Within r²SCAN+rVV10, SbN2H6F5 (space group Pnma, No. 62) is found to have a nearest neighbours (N–H) of 1.03 Å, a nearest neighbours (H–F) of 1.56 Å and a nearest neighbours (Sb–F) of 1.95 Å.
Within DFT-r2SCAN, Mg2Rh3Ga (space group P-3m1, No. 164) is found to have a reflectance (450 nm) of 51 %, a reflectance (550 nm) of 51 %, a reflectance (633 nm) of 53 % and a reflectance (650 nm) of 53 %.
Within r²SCAN shifted to the HSE06 gap, Ba2SrMoO6 (space group C2/m) is found to have an onset of direct absorption at 1 per μm of 3.98 eV, a computed onset above band gap of 0.44 eV, an onset of direct absorption at 10 per μm of 4.14 eV, a direct absorption at 589 nm of 0.00 per μm and an efficiency of an ideal solar cell 0.5 μm thick by direct absorption of 0.1 %.
Y2Sc4Ge3O2 (space group I4/mmm) was studied in DFT-r2SCAN, where its plasma frequency equals 2.10 eV, its rms Fermi velocity equals 2.65 ×10⁵ m/s, its resistivity times mean free path equals 32.2 ×10⁻¹⁶ Ω m², its lowest plasma frequency equals 1.21 eV, its highest plasma frequency equals 2.43 eV and its resistivity times mean free path along best axis equals 24.3 ×10⁻¹⁶ Ω m².
SrRh2GeP (space group I4mm, No. 107) was studied in DFT-r2SCAN, where its permittivity at 633 nm (ε1) equals 0.25 and its permittivity at 633 nm (ε2) equals 16.
CoMnO4 (space group Pmc21, No. 26) was studied in r²SCAN+U+rVV10, where its bulk modulus equals 78 GPa.
Sr2Au6ZnGe (space group C2/m, No. 12) was studied in DFT-r2SCAN, where its volume equals 23.1 Å³ per atom.
Within DFT-r2SCAN, ordered Ta0.2Nb0.8Rh (space group P4/mmm, No. 123) is found to have a resistivity times mean free path along worst axis of 7.79 ×10⁻¹⁶ Ω m².